First-principles data

Q: What does DFT-PBEsol give for a freestanding sheet of WVSe$_{2}$Te$_{2}$ (+1.5% uniaxial strain along a shortest lattice vector)?
A: The lateral strain ε$_{lat}$ (in-plane) is -0.286 %.

Q: What does DFT-PBEsol give for a freestanding sheet of In$_{2}$GaSe$_{2}$S (-1.5% uniaxial strain along a shortest lattice vector)?
A: The lateral strain ε$_{lat}$ (in-plane) is 0.412 %.

Q: What does DFT-r2SCAN give for a freestanding sheet of Hf$_{2}$ZrS$_{4}$Se$_{2}$ (+0.8% uniaxial strain along a shortest lattice vector)?
A: The lateral strain ε$_{lat}$ (in-plane) is -0.154 %.

Task: estimate the DFT-PBEsol result for a freestanding sheet of Ta$_{2}$PdSe$_{6}$ (+1.6% uniaxial strain in its plane, at right angles to a shortest lattice vector).
Answer: lateral strain ε$_{lat}$ (in-plane) -0.197 %